Computed values

silanol-terminated SiO$_2$(101) in the α-cristobalite structure, α$_{OH}$ = 4.9 OH/nm² (single silanols only), reaction O-Hf(MeCp)2(OMe)* → O-HfH(MeCp)2* + H2C=O (β-hydride elimination; following O-H* + Hf(MeCp)2Me(OMe) → O-Hf(MeCp)2(OMe)* + CH4; the grafted Hf is bonded to one O of the surface), 1.63 nm² cell
functional: r2SCAN+rVV10
remark: not checked against measurements; a lower path may exist
activation barrier: 2.76 eV
reverse barrier (from the adsorbed products): 0.35 eV

amorphous HfO$_2$ surface with an OH density of 6.7 nm⁻², reaction [C5H7O2]* + Hf(NEtMe)4 → NEtMe* + [C5H7O2]Hf(NEtMe)3* (Hf(NEtMe)4 = tetrakis(ethylmethylamido)hafnium) at a full inhibitor layer of acetylacetone (enol) (bound by Hacac + OH* → C5H7O2* + H2O; 3.3 per nm²), 1.19 nm² cell
functional: HSE06-D3(BJ)//r2SCAN+rVV10
remark: not checked against measurements; a higher saddle may lie on the way; an unconfirmed saddle; crowded by its periodic images; one patch of a glass that a learned potential made
activation barrier (from the adsorbed state): 2.66 eV

hydroxylated wurtzite ZnO(0001), with 5.6 bridging OH per nm², reaction O-H* + SnBr4 → O-SnBr3* + HBr (first ligand exchange), 1.08 nm² cell
functional: r2SCAN+rVV10
remark: this method missed its lab check on barriers; a higher saddle may lie on the way; the polar slab has an unscreened field; the saddle covers only a later part of the step; the saddle may be that of another motion
activation barrier (from the adsorbed state): 2.29 eV
transition-state energy (relative to the separated reactants): -0.69 eV
reverse barrier (from the adsorbed products): 0.02 eV
overall barrier (largest rise from any state to a later one, desorption included): 2.74 eV

Hf$_2$Si$_2$O$_5$N$_2$ in the amorphous state, reaction Si-O + HF → Si-F + H-O of one molecule with one Si-O bond, at the bond with the lowest transition state found
functional: rev-vdW-DF2 on r2SCAN+rVV10 geometries
remark: barely checked against measurements; a learned potential made the glass; probably about 0.2 eV too low, to judge by coupled cluster on molecules; the search is unsure in glasses with a metal; the molecule may have easier ways to react; the attacked bond doesn't fully break; includes the molecule's move from another atom, where it may react more easily
activation barrier (from the molecule's lowest state beside the bond): 0.08 eV